An added O atom (bonded to 6 Ti at 2.17 to 2.22 Å; 4.2 Å into the electrode from the electrode's outer plane) at O on N's site (4.2 Å into the electrode from the electrode's outer plane) in a stack of monoclinic HfO2(010) slab contacted on both sides by TiN(001), with a surplus of 3.7 O atoms nm⁻² was studied in DFT (r2SCAN) (remark: one small model of the interface), where its Bader partial charge q of oxygen (ground state) equals -1.47 e. an added oxygen atom in amorphous Ru37Ta37N26 (in one cell, at the most stable site, with nearby atoms Ru 2.04, Ta 2.05, Ta 2.11, Ta 2.12 Å away) was studied in DFT (r2SCAN) (remark: a learned potential made the glass), where its AIM charge of O equals -1.24 e, its approximate volume change per added O atom equals 5.4 Å³ and its largest single-atom displacement in the host matrix (species: Ru) equals 0.65 Å. Hf on In's site next to interstitial O in bixbyite In2O3 in Ia-3 (charge -1, on the In site with 6 O at 2.13 to 2.23 Å, atom: O with 1 Hf at 2.02 Å, 3 In at 2.14 to 2.38 Å and 4 O at 2.46 to 2.58 Å, part of the defect) was studied in DFT (r2SCAN), where its ground-state q_Bader(O) equals -1.27 e and its change in O Bader charge relative to the perfect crystal equals 0.02 e. Within r²SCAN on r²SCAN+rVV10 geometries, an O atom (in CH3Cl3MoO; bonded to C and Mo) of the adsorbed product of the step O-MoCl4* + MeOH → O-MoCl3(OMe)* + HCl (earlier: MoCl5 binds at O-H and loses Cl as HCl) on hydroxylated α-cristobalite SiO2(101) (single silanols, 4.9 OH/nm²) (coverage 0.61 per nm²) (remark: the product may have lower forms) is found to have a ground-state partial charge on O from Bader analysis of -1.01 e, a Bader charge on O in the core-hole state, including the charge of the hole of -0.67 e and a change in adsorbate Bader electron population from the ground state to the core-hole state (overestimates electron transfer) of 0.25. Within DFT (r2SCAN), the O(i)-Zr(Hf) complex in m-HfO2 (charge -2) is found to have a Bader atomic charge at a single O site (distance to defect centre: 3.5 Å) of -1.36 e and a Bader atomic charge at a single O site (distance to defect centre: 3.6 Å) of -1.35 e. An O atom (bonded to 2 Si of the surface) of reacted N2O (split into N2 (with no bond to the surface) and O (on Si)) on Si(100)-(2×1), with one Cl on each dimer atom (coverage 0.85 per nm²) was studied in r²SCAN on r²SCAN+rVV10 geometries (remark: other products may be lower), where its ground-state partial charge on O from Bader analysis equals -1.62 e, its Bader charge on O in the core-hole state, including the charge of the hole equals -0.95 e and its change in adsorbate Bader electron population from the ground state to the core-hole state (overestimates electron transfer) equals 0.32. Within r²SCAN on r²SCAN+rVV10 geometries, a surface O atom (bonded to 3 La, and to Si of the adsorbate; 0.1 Å below the adsorbate-free surface's top heavy atom) beside the adsorbed product of the step O-H* + SiMe3(NMe2) → O-SiMe3* + HNMe2 on hydroxylated (0001) surface of hexagonal La2O3 with 10.0 OH groups per nm² (coverage 0.83 per nm²) (remark: one of several forms of this termination; the surface is metastable, as it has a lower form; the product may have lower forms) is found to have a ground-state partial charge on O from Bader analysis of -1.56 e. Interstitial O in beta-Si3N4 in P63/m (charge 0, atom: O with 1 N at 1.52 Å and 1 Si at 1.80 Å, part of the defect) was studied in DFT (r2SCAN), where its ground-state q_Bader(O) equals -0.88 e. An O atom (bonded to C) of intact adsorbed tricarbonyl(1,3-cyclohexadiene)ruthenium on Mo(110), with half a layer of O in threefold hollows (2×1) (coverage 0.89 per nm²) was studied in r²SCAN on r²SCAN+rVV10 geometries (remark: at best metastable, as a reacted form is lower), where its ground-state partial charge on O from Bader analysis equals -1.14 e, its Bader charge on O in the core-hole state, including the charge of the hole equals -0.72 e and its change in adsorbate Bader electron population from the ground state to the core-hole state (overestimates electron transfer) equals 0.85. Within DFT (r2SCAN), V(O) in ZnO (charge +2, atom: O with 4 Zn at 1.90 to 2.01 Å, 3.2 Å from the defect) is found to have a ground-state q_Bader(O) of -1.26 e and a change in O Bader charge relative to the perfect crystal of 0.01 e. Within DFT (r2SCAN), the V(O)-Zn(Sn) complex in cassiterite (SnO2) (charge 0) is found to have a Bader atomic charge at a single O site (distance to defect centre: 2.0 Å) of -1.25 e, an O Bader charge averaged over 2 atoms located 2.2 Å from the center of the defect of -1.27 e, a Bader atomic charge at a single O site (distance to defect centre: 2.5 Å) of -1.28 e, a Bader atomic charge at a single Sn site (distance to defect centre: 2.7 Å) of 2.47 e, an O Bader charge averaged over 3 atoms located 3.1 Å from the center of the defect of -1.28 e and a Bader atomic charge at a single Sn site (distance to defect centre: 3.2 Å) of 2.48 e. Within r²SCAN on r²SCAN+rVV10 geometries, an O atom (in C9H24NO3Si, which has no bond to the surface; bonded to C and Si; one of 3 alike) of reacted (3-aminopropyl)triethoxysilane (turned into C9H24NO3Si (with H from the slab, with no bond to the surface)) on Ru(0001)-(1×1)-H with H in all fcc hollows (coverage 0.63 per nm²) (remark: other products may be lower) is found to have a ground-state partial charge on O from Bader analysis of -1.40 e and an initial-state ΔBE(O 1s) range across like atoms (max − min) of 0.44 eV. An O atom (bonded to 4 Al at 1.87 to 2.05 Å; 3.7 Å into the amorphous Al2O3 from the electrode's outer plane) in a stack of W(110)/a-Al2O3/W(110) was studied in DFT (r2SCAN) (remark: one small model of the interface; the stack has a lower, rebuilt form), where its Bader partial charge q of oxygen (ground state) equals -1.73 e and its electron accumulation on the atom upon its core ionization, counted over bands within approx. 1 eV of the Fermi level equals 0.00. Within DFT (r2SCAN), O trapped at a vacancy of C in Ti2AlC in P6_3/mmc (O next to 6 Ti) is found to have a partial charge on oxygen from Bader analysis of -1.46 e and a Bader atomic volume of oxygen of 10.1 Å³. Within r²SCAN on r²SCAN+rVV10 geometries, a surface O atom (bonded to 4 Zr; 2.1 Å below the surface's top heavy atom; one of 6 alike) of clean m-ZrO2(-111) is found to have a ground-state partial charge on O from Bader analysis of -1.36 e, a Bader charge on O in the core-hole state, including the charge of the hole of -0.85 e and an initial-state ΔBE(O 1s) range across like atoms (max − min) of 0.31 eV. Within r²SCAN on r²SCAN+rVV10 geometries, a surface O atom (bonded to 3 Ge; 1.2 Å below the surface's top heavy atom; one of 12 alike) of bare GeO2 rutile (110) surface is found to have a ground-state partial charge on O from Bader analysis of -1.24 e and a Bader charge on O in the core-hole state, including the charge of the hole of -0.77 e. A surface O atom (bonded to 4 Al; 3.5 Å below the surface's top heavy atom; O-Al 1.83 to 2.13 Å; one of 5 alike) of hydroxylated α-Al2O3(1-102), with 4.1 terminal OH and 4.1 bridging OH per nm² was studied in r²SCAN on r²SCAN+rVV10 geometries, where its ground-state partial charge on O from Bader analysis equals -1.67 e and its Bader charge on O in the core-hole state, including the charge of the hole equals -0.96 e. O on Te's site at the coherent twin boundary on (111) in ZnTe in F-43m (a rotation twin, charge 0) was studied in DFT (r2SCAN), where its net atomic charge of O from Bader analysis, site nearest the fault plane equals -1.25 e, its shortest interatomic distance from O at the site adjacent to the fault plane (closest site) equals 1.946 Å, its oxygen Bader net charge away from the fault (bulk-like site) equals -1.25 e, its distance between O and its closest neighboring atom, far from the fault equals 1.948 Å and its relaxation volume far from the fault equals -27.1 Å³. Within r²SCAN on r²SCAN+rVV10 geometries, an O atom (bonded to N, and to Ta of the surface) of intact adsorbed N2O on uncovered, distorted (100) face of TaN in its cubic phase (coverage 0.65 per nm²) (remark: the thin slab distorts; the surface is metastable, as it has a lower form; at best metastable, as a reacted form is lower) is found to have a ground-state partial charge on O from Bader analysis of -0.71 e, a Bader charge on O in the core-hole state, including the charge of the hole of -0.50 e and a change in adsorbate Bader electron population from the ground state to the core-hole state (overestimates electron transfer) of 0.75. Interstitial O in Nb in Im-3m (most stable site, O next to 6 Nb) was studied in DFT (r2SCAN), where its partial charge on oxygen from Bader analysis equals -1.38 e and its Bader atomic volume of oxygen equals 8.9 Å³. Within DFT (r2SCAN), the H(i)-V(O) complex in HfZrO4 in Pc (polar orthorhombic phase, Hf and Zr in alternate (001) planes, charge +1, on the O site with 2 Hf at 2.04 to 2.14 Å and 1 Zr at 2.17 Å) (remark: the H fills the vacancy) is found to have an O Bader charge averaged over 2 atoms located 2.8 Å from the center of the defect of -1.33 e, a Bader atomic charge at a single O site (distance to defect centre: 2.9 Å) of -1.32 e, a Bader atomic charge at a single O site (distance to defect centre: 3.0 Å) of -1.32 e, a Bader atomic charge at a single O site (distance to defect centre: 3.1 Å) of -1.34 e, a Bader atomic charge at a single Zr site (distance to defect centre: 3.2 Å) of 2.67 e and a Bader atomic charge at a single O site (distance to defect centre: 3.4 Å) of -1.33 e. Within r²SCAN on r²SCAN+rVV10 geometries, an O atom (bonded to 3 Co of the surface; one of 3 alike) of reacted O3 (split into 3 × O (on Co)) on bare Co(0001) (coverage 1.19 per nm²) (remark: other products may be lower) is found to have a ground-state partial charge on O from Bader analysis of -0.96 e, a Bader charge on O in the core-hole state, including the charge of the hole of -0.70 e, an O atomic spin moment (ground state) of 0.21 μ_B, a spin magnetic moment localised on the oxygen site with the core-level vacancy present of 0.10 μ_B, a change in adsorbate Bader electron population from the ground state to the core-hole state (overestimates electron transfer) of 0.75 and an initial-state ΔBE(O 1s) range across like atoms (max − min) of 0.22 eV. An O atom (in O3Ru; bonded to Ru) of reacted RuO4 (split into O3Ru (on Rh) and O (on Rh)) on adsorbate-free Rh(111) (coverage 1.01 per nm²) was studied in r²SCAN on r²SCAN+rVV10 geometries (remark: other products may be lower), where its ground-state partial charge on O from Bader analysis equals -0.61 e, its Bader charge on O in the core-hole state, including the charge of the hole equals -0.51 e and its change in adsorbate Bader electron population from the ground state to the core-hole state (overestimates electron transfer) equals 0.94. An O atom (bonded to C and Al, and to Ir of the surface) of intact adsorbed AlMe2(OiPr) on (2×2)-O_fcc/Ir(111) at θ_O = 0.25 (coverage 0.98 per nm²) was studied in r²SCAN on r²SCAN+rVV10 geometries (remark: at best metastable, as a reacted form is lower), where its ground-state partial charge on O from Bader analysis equals -1.22 e, its Bader charge on O in the core-hole state, including the charge of the hole equals -0.77 e and its change in adsorbate Bader electron population from the ground state to the core-hole state (overestimates electron transfer) equals 0.41. Within r²SCAN on r²SCAN+rVV10 geometries, an O atom (in ClMoO2; bonded to Mo, and to Y of the surface) of reacted MoO2Cl2 (split into ClMoO2 (on O and Y) and Cl (on Y)) on (111)-oriented bixbyite Y2O3 with a bare surface (coverage 0.52 per nm²) (remark: other products may be lower) is found to have a ground-state partial charge on O from Bader analysis of -0.97 e. V(Hf) in HfSiO4 in I4_1/amd (charge -2, atom: O with 1 O at 1.49 Å and 1 Si at 1.70 Å, 1.9 Å from the defect) was studied in DFT (r2SCAN), where its ground-state q_Bader(O) equals -0.78 e and its change in O Bader charge relative to the perfect crystal equals 0.70 e. Ga on Zn's site next to interstitial O in InGaZnO4 in P2/m (Ga and Zn ordered in rows, charge -1, on the O site with 2 Ga at 1.89 to 1.90 Å and 2 Zn at 1.99 to 2.34 Å) was studied in DFT (r2SCAN), where its Bader atomic charge at a single O site (distance to defect centre: 3.7 Å) equals -1.30 e and its Bader atomic charge at a single O site (distance to defect centre: 5.7 Å) equals -1.32 e. Within DFT (r2SCAN), Ta(Ga) in β-Ga2O3 in C2/m (charge +2, on the Ga site with 6 O at 1.94 to 2.07 Å, atom: O with 2 Ga at 1.90 to 2.07 Å and 1 Ta at 1.92 Å, 1.9 Å from the defect) is found to have a ground-state q_Bader(O) of -1.24 e and a change in O Bader charge relative to the perfect crystal of 0.06 e. Interstitial H in cubic Sc2O3 in Ia-3 (charge -1, atom: O with 4 Sc at 2.03 to 2.14 Å, 2.3 Å from the defect) was studied in DFT (r2SCAN), where its ground-state q_Bader(O) equals -1.36 e and its change in O Bader charge relative to the perfect crystal equals 0.02 e. O(i) in MgO (charge 0) was studied in DFT (r2SCAN), where its O Bader charge averaged over 4 atoms located 3.0 Å from the center of the defect equals -1.67 e and its O Bader charge averaged over 3 atoms located 3.7 Å from the center of the defect equals -1.66 e. O on Sb's site at the coherent twin boundary on (111) in GaSb in F-43m (a rotation twin, charge +1) was studied in DFT (r2SCAN), where its net atomic charge of O from Bader analysis, site nearest the fault plane equals -1.28 e, its shortest interatomic distance from O at the site adjacent to the fault plane (closest site) equals 2.011 Å, its oxygen Bader net charge away from the fault (bulk-like site) equals -1.28 e and its distance between O and its closest neighboring atom, far from the fault equals 2.015 Å. A surface O atom (bonded to 2 Ti; 1.2 Å below the surface's top heavy atom; one of 3 alike) of chlorinated rutile TiO2(110), with 2.6 terminal Cl and 2.6 bridging Cl per nm² was studied in r²SCAN on r²SCAN+rVV10 geometries, where its ground-state partial charge on O from Bader analysis equals -0.98 e, its Bader charge on O in the core-hole state, including the charge of the hole equals -0.65 e and its initial-state ΔBE(O 1s) range across like atoms (max − min) equals 0.13 eV.